{"formula": "Cs3 Cu1 Si1 Te4", "sg": "Cm", "xc": "r2SCAN", "shear modulus [GPa]": 6, "Young's modulus [GPa]": 16}